Simulation summary

| Formula | System | Theory | Remark | Activation energy for molecular desorption from the Arrhenius equation at 250 °C [eV] | log10 of the molecular desorption rate constant in s⁻¹ at 150 °C | log10 of the molecular desorption rate constant in s⁻¹ at 250 °C | log10 of the molecular desorption rate constant in s⁻¹ at 350 °C |
|---|---|---|---|---|---|---|---|
| amorphous HfO2 with 6.7 OH per 100 Å² of surface | tetrakis(dimethylamido)hafnium adsorbed on a full inhibitor layer of imidazole (bound by imidazole + OH* → C3H3N2* + H2O; 3.3 per nm²), cell footprint 1.19 nm² | transition-state theory on ωB97M-V//r2SCAN+rVV10 | not checked against measurements; one patch of a glass that a learned potential made; with estimated vibrations | 1.54 | 3.3 | 6.8 | 9.2 |